SiTa(0001) surface (#194) (4.9 Å film) was studied in PET-OMat-S (machine-learned potential), where its surface energy equals 1.4 J m-2.
Within MACE-MPA-0 (machine-learned potential), CMnV(100) surface (#119) (5.9 Å film) is found to have a surface energy of 2.1 J m-2.
Within PBE, AsFe2Ga(100) surface (#4) (4.5 Å film) (remark: doubtful: it includes the strain energy of another functional's geometry) is found to have a surface energy of 1.0 J m-2.
B4 magnesium oxide(10-10) surface (5.7 Å film) was studied in LDA (remark: doubtful: it includes the strain energy of another functional's geometry), where its surface energy equals 1.4 J m-2. As measured, MgO (Fm-3m) has a mean surface energy of 1 J/m² (298 K, in vacuum or inert gas).
Fe6Ge4Li(0001) surface (#166) (19.1 Å film) was studied in PBEsol, where its surface energy equals 1.8 J m-2.
Within LDA, C54-titanium disilicide(010) surface (8.2 Å film) (remark: doubtful: it includes the strain energy of another functional's geometry) is found to have a surface energy of 2.3 J m-2.
Within rev-vdW-DF2, the (11-20) surface of KYF4 (R-3m) (7.9 Å film) (remark: doubtful: it includes the strain energy of another functional's geometry) is found to have a surface energy of 0.5 J m-2.
Within PBEsol, N2TiW(10-10) surface (#164) (4.9 Å film) (remark: doubtful: it includes the strain energy of another functional's geometry) is found to have a surface energy of 2.2 J m-2.